HfO2 in Pca21, Ti on Hf's site next to a vacancy of O, charge -1, spin 1/2, on the O site with 4 Hf at a mean 2.18 Å, about C1 symmetry, nucleus: Hf with 6 O at 2.05 to 2.22 Å, 3.35 Å from the atom with the most spin, mean of 2 alike | HSE06 hybrid DFT (remark: hardly checked against measurements for such a metal; the electron may be partly the host's own; the isotropic part lacks core polarization) | isotropic hyperfine coupling constant of ¹⁷⁷Hf: -21.5 MHz | ¹⁷⁷Hf dipolar HFC A_dip (A∥ = A_iso + 2A_dip): -0.92 MHz